First-principles data

monoclinic ScInYGaN4 (#10)
functional: PBEsol
volume: 12 Å3/atom